Simulation summary

Compound & Space group & Theory & Phonon contribution to the basal-plane electrical resistivity at 300 K [μΩ cm] & Phonon-induced electrical resistivity in the c direction at 300 K [μΩ cm] & Electron-phonon coupling constant λ & Electron MFP at 300 K [nm] \\
\hline
SrCaSi$_4$ & P$\bar{3}$m1 & r²SCAN & 21.08 & 34.70 & 0.200 & 18.16 \\